DFT results

harmonic transition-state theory on rev-vdW-DF2 run on reaction between surface-bound Ta(NH₂)Br₄ and one hydrogen adatom to give Ta(NH₂)Br₃ and HBr, both adsorbed, on the N-terminated (10-11) face of epsilon-phase TaN (remark: this method missed its lab check on barriers; a reactant or product has no intact minimum) finished: log10 of the backward rate constant in s⁻¹ (300 °C, per site at unit coverages) = -3.2